First-principles data

[HSE06 hybrid DFT] low quartz (silica), Fe substitutional on Si, charge -1, spin 5/2, about C2 symmetry, nucleus: Fe with 4 O at 1.83 to 1.84 Å, part of the defect and with the most spin (remark: transition-metal guests' couplings missed their lab check; the orbital term is left out, and may be large): isotropic ⁵⁷Fe hyperfine coupling a = -19.6 MHz, axial ⁵⁷Fe hyperfine coupling b (A∥ = a + 2b) = -0.07 MHz
[HSE06 hybrid DFT] rutile (titanium dioxide), Fe substitutional on Ti, charge -2, spin 2, about D2h symmetry, nucleus: Fe with 6 O at 2.04 to 2.10 Å, part of the defect and with the most spin (remark: transition-metal guests' couplings missed their lab check; the orbital term is left out, and may be large): isotropic ⁵⁷Fe hyperfine coupling a = -22.1 MHz, axial ⁵⁷Fe hyperfine coupling b (A∥ = a + 2b) = 5.25 MHz